Simulation summary

formula & symmetry & functional & remark & energy of mixing from TaMoN2 and TaMoC2 in the Pmm2 structure [meV/atom] \\
\hline
Ta$_3$Mo$_3$CN$_5$ & P2, monoclinic & OFR2 & doubtful: it includes the strain energy of another functional's geometry & -61.1 \\